Calculated properties

r2SCAN gives Ta substituting for Ti in TiPt2Cu in I4/mmm (20% Ta) a length of lattice vector a of 3.922 angstrom, a lattice parameter c of 7.480 angstrom, an avg. dopant–NN distance (12 neighbors) of 2.738 angstrom and a relative variation of the volume per atom of 0.809 %.
RS-DDH gives MgY2SiO6 in R-3 a theoretical largest energy gap near the Fermi level of 7.715 eV and a theoretical HOMO-LUMO energy gap ΔE_HL of 7.715 eV.
r2SCAN+D3(BJ) gives Ta substituting for Zr in ZrPt2Se4Te2 in P3m1 (1 in 4) a length of lattice vector a of 3.798 angstrom, a lattice parameter c of 17.08 angstrom, an avg. dopant–NN distance (6 neighbors) of 2.715 angstrom and a relative variation of the volume per atom of -0.468 %.
vdW-DF3-opt2 predicts that the (001) face of monoclinic P2 Sr1 in P21/c (11.9-Å-thick slab) (remark: doubtful: the cells may differ in a second way, such as a distortion that only some of them made, so their differences needn't come from the stated change) has a WF of 4.06 eV.
HSE06 gives the (001) face of cubic zirconium disulfide (ZrS2) in Fd-3m (5.1-Å-thick slab) a surface energy σ of 0.49 J m⁻².
PBEsol gives Sc substituting for Ba in trigonal BaSi2 in P-3m1 (16.7% Sc) a density of states within about 0.4 eV of the Fermi energy of 0.337 states/eV per atom.
r2SCAN gives a substitutional B impurity at the N site (site 5 of 5) in orthorhombic C1 Hf6 N7 Zr2 in Pmmm (1 out of 14) a length of lattice vector a of 4.571 angstrom, a b-axis lattice constant of 4.575 angstrom, a lattice parameter c of 9.160 angstrom, an avg. dopant–NN distance (6 neighbors) of 2.270 angstrom and a relative variation of the volume per atom of 1.250 %.
SCAN gives the (11-20) face of rhombohedral As2 Li4 Sr1 in R-3m (10.9-Å-thick slab) a theoretical smallest valence-to-conduction band gap at the same k-point of 1.420 eV.
SevenNet-0 (machine-learned potential) gives a substitutional Mo impurity at the Sn site in 4H-tin disulfide in P63mc (1 out of 8) (remark: doubtful: it includes the strain energy of another functional's geometry) an energy of substitution of -0.90 eV.
HSE06 predicts that the (100) surface of Pd2Ni in C2/m (9.8 Å film) has a density of states within about 0.2 eV of the Fermi energy of 0.313 states/eV per atom, a spin polarization P close to the Fermi level of -31.74 % and a maximum site-projected spin moment of 1.494 μ_B.
PBEsol predicts that monoclinic Al1 Cs2 Ga1 H4 in Pm has a CsAlH2–CsGaH2 mixing energy (Cmcm endmembers as reference) of -5.982 meV per atom.
PBEsol predicts that tetragonal In1 La3 Mg2 in P4/mmm has a density of states within about 0.2 eV of the Fermi energy of 1.143 states/eV per atom, a shear modulus (VRH average) of 20.28 GPa, an aggregate Young's modulus Y (VRH) of 52.04 GPa, an elastic stiffness c11 of 51.12 GPa, an elastic stiffness c12 of 35.48 GPa and an elastic stiffness c13 of 34.26 GPa.
mBEEF gives monoclinic As2 Mg1 Sb2 Si2 Zn1 in C2 a hole effective mass m_h* harmonically averaged over directions of 0.239 m₀.
LDA predicts that hexagonal Sb1 Sc2 Se1 in P-6m2 has a density of states within about 0.2 eV of the Fermi energy of 0.482 states/eV per atom and a mean Fermi speed of 4.034 10⁵ m/s.
r2SCAN gives rhombohedral Cd1 O3 Pb1 in R-3 an atomic volume of 14.0 Å^3/atom.
r2SCAN gives a substitutional Ti impurity at the Nb site in trigonal diniobium carbide (Nb2C) in P-3m1 (1 out of 18) a length of lattice vector a of 3.126 angstrom, a lattice parameter c of 4.975 angstrom, an avg. dopant–NN distance (3 neighbors) of 2.176 angstrom and a relative variation of the volume per atom of -0.456 %.
GAM predicts that Fe6CoNi in P4/mmm has a total magnetic moment per atom of 2.37 Bohr magnetons per atom.
rSCAN gives a substitutional Pd impurity at the Ru site in cubic Nb1 O6 Ru1 Sr2 in Fm-3m (1 out of 4) (remark: doubtful: a missing or small moment may come from starting with too little spin, or none) a spin polarization P close to the Fermi level of -64.11 %, a net spin magnetisation per cell of 2.944 μ_B and a maximum site-projected spin moment of 0.798 μ_B.
LDA predicts that orthorhombic C5 Mo2 Si3 in Imm2 has a density of states within about 0.4 eV of the Fermi energy of 0.359 states/eV per atom.
MACE-MPA-0 (machine-learned potential) gives tetragonal Ag3 Sc2 in I4/mmm a bulk modulus of 83 GPa.
HSE06 gives a substitutional Mg impurity at the Zn site in tetragonal Au3 Y4 Zn1 in P4/mmm (1 out of 4) a density of states within about 0.4 eV of the Fermi energy of 0.493 states/eV per atom.
MS1 predicts that a substitutional Al impurity at the In site (next to 4 Po) in triclinic Ag1 At1 In2 Po3 in P1 (1 out of 8) has a theoretical HOMO-LUMO energy gap ΔE_HL of 0.000 eV.
PBEsol predicts that a neutral Cr-on-Cd antisite in rhombohedral Cd1 Cr1 F6 in R-3 (vs. pure elements, 32 atoms/cell) has an energy of formation of -1.74 eV.
TM predicts that a neutral vacancy on the vanadium sublattice in hexagonal C1 Nb1 Sn1 V1 in P-6m2 (supercell of 32 atoms) has a density of states within about 0.4 eV of the Fermi energy of 0.621 states/eV per atom.
PET-MAD-S 1.6 (machine-learned potential) predicts that a neutral Pd-on-Nb antisite (8-fold site) in tetragonal Nb4 Pd1 Ta5 in P4/mmm (vs. pure elements, 40 atoms/cell) has an energy of formation of -0.55 eV.
LDA gives cubic Co1 Hf1 In1 Ir1 in F-43m (remark: doubtful: it includes the strain energy of another functional's geometry) an enthalpy of formation of -0.51 eV per atom.
PET-MAD-S 1.6 (machine-learned potential) predicts that tetragonal In1 Se4 Sn2 in I-42d has an atomic volume of 28.7 Å^3/atom.
PBEsol predicts that tetragonal Mg1 Sc1 Zr1 in I4mm has an atomic volume of 22.6 Å^3/atom.
PBEsol gives a substitutional Te impurity at the Se site (next to 1 Pd and 3 Rh) in orthorhombic Pd1 Rh5 Se8 in F222 (1 out of 16) a length of lattice vector a of 10.25 angstrom, a b-axis lattice constant of 10.29 angstrom, a lattice parameter c of 10.36 angstrom, an avg. dopant–NN distance (4 neighbors) of 2.568 angstrom and a relative variation of the volume per atom of 1.140 %.
rVV10 gives a two-dimensional (2D) nanosheet of monoclinic Hf1 Se4 Te1 in P2/m (thickness 1 layer) an electron affinity of 4.78 eV.
PBEsol gives the (110) surface of TiNb2Mo in Fm-3m (11.3 Å film) a WF of 4.57 eV.
r2SCAN predicts that a substitutional Fe impurity at the Pt site in monoclinic Pt2 Rh2 Ti3 in C2/m (1 out of 8) has an energy of substitution of 2.26 eV.